Computed values

- orthorhombic Sr$_{2}$Pt$_{5}$Si$_{4}$ [Fmmm, #69]: r²SCAN absorption cross section per unit volume of a small sphere in water from 400 to 700 nm 21 μm²/μm³, absorption cross section per unit volume of a small sphere in water from 700 to 1350 nm 6.7 μm²/μm³
- Ca3Au8Sb [R3m]: r²SCAN absorption cross section per unit volume of a small sphere in water from 400 to 700 nm 20 μm²/μm³, absorption cross section per unit volume of a small sphere in water from 700 to 1350 nm 4.3 μm²/μm³